First-principles data

According to r2SCAN+U, IrScFeO6 (P-31c, No. 163) has an electron effective mass in the ab plane of 1.1 m0 and an electron effective mass along c of 0.88 m0.
According to r2SCAN+rVV10, C3H5N7O2 (Cc) has a me* at 7° from a of 3.0 m0 and an electron effective mass at 7° from the normal to the ab plane of 11 m0.
At the r2SCAN+rVV10 level, C22H10Br2F4 (P-1, No. 2) shows an electron effective mass at 17° from the normal to the ab plane of 4.9 m0, a me* at 19° from b of 16 m0 and a me* at 11° from the (100) plane normal of 26 m0.
According to r2SCAN+rVV10, NpKCsS3 (C2/c, No. 15) has an electron m* at 8° relative to the c axis of 4.0 m0, an electron effective mass along [010] of 27 m0 and a me* at 8° from the (100) plane normal of 28 m0.
At the r2SCAN+U level, TlCeC2O6 (C2/c, No. 15) shows a me* at 11° from the (100) plane normal of 26 m0 and an electron effective mass along [010] of 34 m0.
At the DFT-r2SCAN level, Re3S4Cl (P21/c) shows an effective electron mass at 26° to the [101] direction of 1.3 m0, an electron effective mass along [010] of 2.5 m0 and an effective electron mass at 6° to the [10−1] direction of 8.0 m0.
At the DFT-r2SCAN level, Rb2TiB2O6 (R-3m, No. 166) shows an electron effective mass in the ab plane of 1.3 m0 and an electron effective mass along c of 4.9 m0.
At the r2SCAN+U+rVV10 level, RhCoRbCl6 (C2, No. 5) shows an effective mass of electrons in the [101] direction of 8.7 m0, an effective electron mass at 11° to the [10−1] direction of 9.4 m0 and an electron effective mass along [010] of 12 m0.
At the DFT-r2SCAN level, CaGeF6 (R-3, No. 148) shows an electron effective mass in the ab plane of 0.70 m0 and an electron effective mass along c of 0.68 m0.
According to r2SCAN+rVV10, LuS2H (Cmc21, No. 36) has an electron effective mass along c of 0.51 m0, an electron m* (∥ a) of 0.94 m0 and an electron effective mass along [010] of 1.0 m0.
According to DFT-r2SCAN, BaBi6O20P4 (P-1, No. 2) has an electron effective mass at 18° from the normal to the ab plane of 0.65 m0, an effective electron mass at 20° to the [110] direction of 2.5 m0 and an effective electron mass at 20° to the [1−10] direction of 6.3 m0.
At the DFT-r2SCAN level, AgSrAsO4 (Imma, No. 74) shows an electron effective mass along c of 0.40 m0, an electron m* (∥ a) of 0.70 m0 and an electron effective mass along [010] of 0.75 m0.
According to r2SCAN+U, Co4Sr3RaO12 (P1, No. 1) has a me* at 14° from a of 9.3 m0 and an effective electron mass at 8° to the [111] direction of 26 m0.
According to r2SCAN+U, manganese(III) fluoride (C2/c, No. 15) has a me* at 6° from the (100) plane normal of 0.85 m0, an electron m* at 6° relative to the c axis of 2.9 m0 and an electron effective mass along [010] of 4.3 m0.
At the DFT-r2SCAN level, SrPdO3 (Pnma) shows an electron effective mass along c of 1.7 m0, an electron m* (∥ a) of 2.0 m0 and an electron effective mass along [010] of 2.2 m0.
At the DFT-r2SCAN level, Cu4SiP8 (I41/a, No. 88) shows an electron effective mass in the ab plane of 0.46 m0 and an electron effective mass along c of 0.40 m0.
At the DFT-r2SCAN level, RhCa2H5 (I4mm, No. 107) shows an electron effective mass in the ab plane of 0.92 m0 and an electron effective mass along c of 0.49 m0.
At the r2SCAN+rVV10 level, Bi2CaSrLi2 (P-3m1, No. 164) shows an electron effective mass in the ab plane of 0.30 m0 and an electron effective mass along c of 0.87 m0.
At the r2SCAN+rVV10 level, KSeH (R3m, No. 160) shows an electron effective mass in the ab plane of 0.34 m0 and an electron effective mass along c of 0.37 m0.
At the DFT-r2SCAN level, CsTlSiF6 (P312) shows an electron effective mass in the ab plane of 2.4 m0 and an electron effective mass along c of 0.54 m0.
According to r2SCAN+U, FeMn2BaSi2O9 (C2, No. 5) has an electron effective mass along c of 2.8 m0 and an electron effective mass along [010] of 3.2 m0.
According to r2SCAN+rVV10, C18H16O4S2 (P-1, No. 2) has a me* at 6° from a of 8.3 m0 and an effective electron mass at 13° to the [011] direction of 10 m0.
At the r2SCAN+rVV10 level, NpPb2RbBr8 (P2/m, No. 10) shows an electron effective mass along [010] of 10 m0, an effective mass of electrons in the [101] direction of 24 m0 and an effective mass of electrons in the [10−1] direction of 32 m0.
According to r2SCAN+U+rVV10, MnHgNa2I6 (R3, No. 146) has an electron effective mass in the ab plane of 2.5 m0.